Computed values

Within r2SCAN+U, by a search for non-collinear orders, MgMn3O4 (P63mc) is found to have a net moment with spins free to turn of 0.00 μB per formula unit.